Calculated properties

1. exchange reaction Rh(CH$_2$CHCH$_2$)$_3$(g) + Al(CH$_3$)$_2$Cl(g) → Rh(CH$_2$CHCH$_2$)$_2$Cl(g) + Al(CH$_2$CHCH$_2$)(CH$_3$)$_2$(g): PBE0-D3(BJ)//ωB97X-D3(BJ) (remark: not checked against measurements) 298 K enthalpy of the transition structure for elementary step 1 of 2 on the singlet PES relative to infinitely separated reactants 12.2 kJ/mol
2. splitting of MoO$_2$(CH$_3$)Cl* into co-products MoO$_2$Cl* and CH$_3$* on the (110) face of molybdenum: harmonic transition-state theory on r2SCAN+rVV10//rev-vdW-DF2 (remark: the same calculation in rev-vdW-DF2 missed its lab check on barriers; the barrier may be too low, as DFT didn't follow the whole path) log10 k$_f$(200 °C) in s⁻¹ 9.4, log10 k$_f$(300 °C) in s⁻¹ 10.0, log10 k$_f$(400 °C) in s⁻¹ 10.4, lg(k$_{rev}$/s⁻¹) at 300 °C, site-normalised, unit coverages 6.1
3. O vacancy decorated with NH near the interface of amorphous Al$_2$O$_3$ on amorphous InGaZn$_4$O$_7$, 0.1 Å into the a-Al$_2$O$_3$ from interface 1: DFT (r2SCAN) (remark: one site in one model; a nearby site is lower; a lower state of another sort isn't counted; a lower structure may be missing; includes a wider rearrangement of the stack; not checked against measurements) dissociation energy into the defect plus a free NH radical (positive if bound), charge +2 conserved 2.91 eV, binding energy E$_B$ relative to the NH radical in vacuum (electron chemical potential at the VBM of amorphous InGaZn$_4$O$_7$, positive means bound) 2.91 eV
4. Ga$_2$O$_3$ in the amorphous phase, Ga atom (neighbours O at 1.84, 1.86 and 1.91 Å; nearest metal Ga at 3.00 Å; 1.6 Å from the defect) with the most spin in its sphere at an O vacancy (charge +1; the missing O was bonded to 3 Ga; nearest metals Ga at 1.6 Å, Ga at 1.9 Å, Ga at 2.3 Å, Ga at 3.0 Å and Ga at 3.7 Å): HSE06 on r2SCAN geometries (remark: a learned potential made the glass; this form is never the stable one in HSE06) s-orbital spin population in the atom's PAW sphere 0.109 electrons, p-orbital spin population in the atom's PAW sphere 0.123 electrons, d component of the site-projected spin magnetisation (PAW sphere) 0.010 electrons
5. short-circuited RuAl/BaTiO$_3$/RuAl (001) heterostructure with Ru-terminated RuAl and with BaTiO$_3$ in the tetragonal P4mm phase, 16 cation planes thick, ending in TiO2 below and BaO above, CsCl-type RuAl strained to fit the film, abrupt single-domain model: r2SCAN+rVV10 (remark: not checked against measurements; the electrode is strained by up to 5.9%; carriers spilled into the film in r2SCAN+rVV10, so barriers and fields reflect a pinned band edge, not the interface; such voltages were far off in lab checks, mostly with the wrong sign) built-in potential V$_{bi}$ (n-type Schottky barrier at the top electrode minus that at the bottom, at D = 0) -0.48 V
6. m-ZrO$_2$, Sb on the Zr site, charge 0, spin 1/2, about C1 symmetry, nucleus: Zr with 7 O at 2.05 to 2.28 Å, 3.89 Å from the atom with the most spin: hybrid DFT (HSE06) (remark: this charge is never the stable one) e²qQ/h (⁹¹Zr) -21.7 MHz, η 0.36, spin density integrated over the atom's Voronoi cell 0.011 electrons, s-orbital spin population in the atom's PAW sphere 0.002 electrons, p-orbital spin population in the atom's PAW sphere 0.001 electrons, N$_d$↑ − N$_d$↓ in the atom's PAW sphere 0.009 electrons
7. Al/Rh-terminated RhAl(110) with adsorbed AlH$_3$F: r2SCAN+rVV10//rev-vdW-DF2 (remark: the same calculation in rev-vdW-DF2 missed its lab check) formation energy (reference species: Al(s), HF(g), H$_2$(g)) -4.12 eV
8. a-Al$_2$O$_3$ (7.2 OH/nm²), N atom (bonded to 2 C and Mo) of intact adsorbed Mo(NMe2)4, 0.90 nm⁻² coverage: r2SCAN on r2SCAN+rVV10 geometries (remark: one small patch, and a learned potential made the glass; the surface is metastable, as it has a lower form; at best metastable, as a reacted form is lower) net Bader charge of the nitrogen atom in the ground state -1.09 e, final-state partial charge on N from Bader analysis, including the charge of the core hole -1.13 e, adsorbate Bader electron gain in the core-hole state (overstates charge transfer) 0.11
9. EtSH adsorbed on 4H-SiC(0001), with one H on each top Si atom, not dissociated, surface concentration 1.02E14 cm-2: RPBE-D3//r2SCAN+rVV10 (remark: not checked against measurements) E$_{ad}$ (negative values indicate attraction to the surface) -0.28 eV
10. beta-Si$_3$N$_4$, Ti on the Si site, charge -2, spin 1, about Cs symmetry, nucleus: Ti with 5 N at 1.96 to 2.67 Å, part of the defect and with the most spin: r2SCAN on HSE06 geometries (remark: transition-metal guests' couplings missed their lab check; much of the isotropic part may be the PAW potential's error; the orbital term is left out, and may be large; in a test radical the isotropic part was over 25% off the all-electron value) isotropic part of the ⁴⁷Ti hyperfine tensor 15.2 MHz
11. a-InGaZnO$_4$ (cooling rate 270 K/ps), O atom (bonded to 1 In, 2 Ga and 1 Zn; 3.40 Å from the defect) at interstitial H (charge +1; as a hydroxyl; nearest metals Ga at 2.4 Å, Zn at 2.5 Å, Zn at 2.6 Å, In at 2.9 Å and Zn at 2.9 Å): DFT (r2SCAN) (remark: not checked against measurements; a learned potential made the glass; includes a lasting rearrangement of the glass; without the cell's charged background, about 0.2 eV higher per unit of positive charge; with the core hole its sign may differ) initial-state O 1s core-level shift (CLS) from the mean O binding energy in the defect-free film 0.13 eV, initial-state O 1s core-level shift (CLS) from the same atom's binding energy in the pristine structure 0.06 eV
12. interstitial oxygen in amorphous indium gallium zinc oxide (In:Ga:Zn = 5:1:6): DD-PBE0 (remark: a learned potential made the glass; not checked against measurements, and a related check on crystals missed) σ[ε(0/-2)], site-to-site 0.17 eV, site-to-site spread (1σ) in the (0/-2) defect level position above E$_v$ 0.16 eV
13. isolated Ge⁰–Ag⁰ atom pair, in the lowest electronic state located: scalar-relativistic r2SCAN energy of the highest occupied orbital at an internuclear distance of 0.3 Å -4.65 eV, energy of the highest occupied orbital at an internuclear distance of 0.35 Å -1.70 eV, energy of the highest occupied orbital at an internuclear distance of 0.4 Å -2.99 eV, energy of the highest occupied orbital at an internuclear distance of 0.45 Å -6.23 eV, energy of the highest occupied orbital at an internuclear distance of 0.5 Å -5.63 eV, energy of the highest occupied orbital at an internuclear distance of 0.6 Å -4.87 eV
14. POF$_3$* → PF$_2$O* + F* on Rh(111): harmonic transition-state theory on r2SCAN+rVV10//rev-vdW-DF2 (remark: the same calculation in rev-vdW-DF2 missed its lab check on barriers; no saddle, as the path falls straight to the products; the slab's lower magnetic state isn't used) log10 k$_f$(200 °C) in s⁻¹ 13.0, log10 k$_f$(300 °C) in s⁻¹ 13.1, log10 k$_f$(400 °C) in s⁻¹ 13.1, lg(k$_{rev}$/s⁻¹) at 300 °C, site-normalised, unit coverages 5.7, log10 of the reactive sticking probability at 300 °C 0.0
15. Nb$_2$N in P$\bar{3}$1m, #162, Al on the Nb site: DFT (r2SCAN) (remark: not checked against measurements) dissolution energy of Al with elemental bulk Al and Nb as reference states 1.31 eV
16. a Ga dangling bond (backed by three N) near the interface of SiO2 on GaN(1-100), 0.7 Å into the GaN from interface 2, Fermi level at the VBM of GaN, against H2 molecules: DFT (r2SCAN) (remark: one site in one model; not checked against measurements) defect formation energy from the H-passivated site, charge state +1 -1.25 eV, defect formation energy from the H-passivated site, charge state 0 0.99 eV, defect formation energy from the H-passivated site, charge state -1 4.15 eV